Calculations on the neutral S vacancy (VS) in Ca4Sb2S [I-42d] (pure-element reservoirs, 28-atom supercell) with r2SCAN+D3(BJ)-ATM yield a ΔEf of 5.03 eV.